Simulation summary

With PET-MAD-S 1.6 (machine-learned potential), we obtain for ordered Hg0.8Zn0.2S0.4Te0.6 in R3m, #160 (remark: without LO-TO splitting) a maximum zone-center phonon frequency (no LO-TO splitting) of 266 cm⁻¹.

With PBEsol, we obtain for ordered In0.25Ga0.75N in P3m1, #156 (remark: without LO-TO splitting) a maximum zone-center phonon frequency (no LO-TO splitting) of 707 cm⁻¹.